Simulation summary

PbCl2, Te substituting for Cl in a sheet, 4.17% Te by RPBE (remark: doubtful) => vacuum work function 6.3 eV
O2-LiCoO₂ (P6₃mc), (11-20) slab, film thickness 7.0 Å by PBE => vacuum work function 4.3 eV; vs measured: LiCoO2 (R-3m): work function = 4.36 eV (p-type)
NiAl₇ (P-6m2), (11-20) slab, film thickness 5.7 Å by PBEsol => vacuum work function 4.1 eV
MoIr (R-3m), (10-10) slab, film thickness 5.5 Å by r2SCAN+rVV10 => vacuum work function 4.7 eV